Simulation summary

1. non-crystalline SiO2 carrying 4.1 OH per nm² of surface, surface O atom (bonded to Si, and to Si of the adsorbate; 0.4 Å below the adsorbate-free surface's top heavy atom) beside the adsorbed product of the step O-H* + SiMe3(NC4H8) → O-SiMe2(NC4H8)* + CH4, surface coverage 0.69 nm⁻²: r²SCAN+rVV10 (remark: one small patch, and a learned potential made the glass; the surface is metastable, as it has a lower form; the product may have lower forms) internuclear distance of the oxygen-silicon bond 1.60 angstrom, surface–adsorbate O–Si bond length 1.64 angstrom